{"compound": "cubic spinel trigermanium tetranitride", "method": "PBE0", "cell volume per atom [Å³/atom]": 10}
{"compound": "GaSb (gallium(III) antimonide)", "system": "structure relaxed with r2SCAN+rVV10", "method": "AFQMC", "remark": "in a supercell of 8 atoms, carried to the infinite crystal by the RPA", "cell volume per atom [Å³/atom]": 28}